Simulation summary

* amorphous InGaZnO4 with a low mass density of 4.75 g cm⁻³, O atom (bonded to 1 In, 1 Ga and 2 Zn; 2.92 Å from the defect) at an O vacancy (charge +2; the missing O was bonded to 1 In and 2 Zn; nearest metals In at 2.3 Å, Zn at 2.5 Å, Zn at 2.8 Å, Ga at 3.2 Å and Ga at 3.4 Å): HSE06 on r2SCAN geometries (remark: such values missed their lab check; a learned potential made the glass) quadrupole coupling C_Q of ¹⁷O 1.21 MHz
* gas-phase oxidative addition Pt(acac)2 + NH3 → PtH(acac)2(NH2), acac: acetylacetonate: transition-state theory with Eckart tunneling on ωB97M-V//ωB97X-D3(BJ) (remark: this method missed its lab check on rates; may be far slower at low pressure) log10 of the reaction probability per collision (100 °C, high-pressure limit) -27.3, log10 of the reaction probability per collision (200 °C, high-pressure limit) -22.4, log10 of the reaction probability per collision (300 °C, high-pressure limit) -19.1, log10 of the reaction probability per collision (400 °C, high-pressure limit) -16.7
* hydrogenated amorphous silicon carbonitride (SiCN:H) with 39% H (modelled as Si36N22C28H54), reaction Si-N + H2O → Si-OH + H-N of one molecule with one Si-N bond, at one 1.77 Å bond picked as typical, with the attacked Si bonded to 1 N and 3 C, and the leaving N to 3 Si at angles of 113° and 119° to the bond: r2SCAN on r2SCAN+rVV10 geometries (remark: barely checked against measurements; the glass is a bond-switching model; probably about 0.2 eV too low, to judge by coupled cluster on molecules) transition-state energy (relative to the free gas and the empty glass) 1.84 eV, activation barrier (from the molecule's lowest state beside the bond) 2.16 eV
* single gas-phase pair of neutral Sc and Sb atoms, lowest state found, impact parameter b = 0, vs. Ecm: scalar-relativistic ωB97M-V (remark: not checked against measurements) distance of closest approach (at 1000 eV) 0.607 Å, distance of closest approach (at 3000 eV) 0.4178 Å
* bcc Mo bicrystal with an asymmetric Σ17 61.9° boundary, (1 -5 5)/(-7 -1 1), containing interstitial C, MLFF-screened site, rank 14 out of 64 counting from the most stable, areal solute concentration 0.71 atoms/nm²: DFT-r2SCAN (remark: not checked against measurements) segregation energy from its most stable site in bulk Mo (negative if bound) -1.59 eV
* tungsten (W) in Im-3m, cubic, freestanding 1.11 nm (100) film, thickness 7 ML, temperature 300 K, current direction [011]: PBEsol + non-self-consistent spin-orbit coupling on rescaled r2SCAN geometries (remark: not checked against measurements; the relaxation wasn't fully converged; functionals differ widely on its moments) ballistic conductance per width (Fermi level shifted by -0.2 eV) 7.18 G₀/nm, ballistic conductance per width (Fermi level shifted by -0.1 eV) 8.62 G₀/nm, ballistic conductance per width (Fermi level shifted by +0.1 eV) 8.56 G₀/nm, ballistic conductance per width (Fermi level shifted by +0.2 eV) 9.94 G₀/nm
* F on S's site in free-standing monolayer 1T-SnS2: dielectric-dependent range-separated hybrid r2SCAN most stable charge with Fermi level in mid gap 1 e, highest stable charge 1 e, lowest stable charge -1 e
* an O vacancy with added H near the interface of amorphous Al2O3 on amorphous InGaZnO4, 0.4 Å into the amorphous Al2O3 from interface 2: HISS (remark: one site in one model; includes a wider rearrangement of the stack; an unsure charge correction; a lower structure may be missing; the passivant doesn't stay bonded at the defect; not checked against measurements) passivation reaction energy (negative if exothermic) exchanging atoms with H2 molecules (Fermi level at mid-gap of amorphous InGaZnO4) -2.66 eV